| compound | space group | system | functional | remark | result |
|---|---|---|---|---|---|
| stishovite (SiO$_2$) | #136 | Ag atom occupying a Si lattice site, on 1 of 8 sublattice sites | PBE | doubtful | total spin magnetic moment of the cell 0.000 μB; maximum local spin moment 0.000 μB |
| Hf$_2$SSe$_3$ | #6 | - | rev-vdW-DF2 | - | CBM effective mass 0.43 m_0 |
| scandium manganese nickel phosphide (ScMnNi$_2$P$_2$) | #26 | (010)-oriented surface, film thickness 20.6 Å | r²SCAN | - | total magnetic moment per atom 0.65 μ_B/atom |
| MnNiP | Pnma | (010) surface, 5.2 Å film | PBE | - | total magnetic moment per atom 0.92 μ_B/atom |